orthorhombic Mo2TaTe5I (space group #59) (orbitals: I Mo Ta Te) was studied in r²SCAN+rVV10, where its share of Ta d at the top of a free layer's filled states equals 29 %, its share of Te s at the top of a free layer's filled states equals 0.00 %, its share of Te p at the top of a free layer's filled states equals 11 %, its share of I s at the bottom of a free layer's empty states equals 0.00 %, its share of I p at the bottom of a free layer's empty states equals 0.00 % and its share of Mo s at the bottom of a free layer's empty states equals 4 %.